{"compound": "YGe", "space_group": "F-43m", "method": "optB88-vdW", "volume [Å³/atom]": 34.4}
{"compound": "Hf4C3O", "space_group": "Cmmm, no. 65", "method": "HSE06 hybrid DFT", "remark": "doubtful: it includes the strain energy of another functional's geometry", "formation energy [eV/atom]": -1.56}
{"compound": "SiZr3O8", "space_group": "P-4m2", "method": "DFT (PBEsol)", "lowest optical phonon at the zone centre (negative if imaginary) [cm⁻¹]": -249.7, "mean electronic relative permittivity": 5.548, "long-wavelength refractive index (mean over directions)": 2.356}
{"compound": "ReSTe", "space_group": "F-43m, no. 216", "method": "HSE06 hybrid DFT", "theoretical smallest direct gap [eV]": 1.143}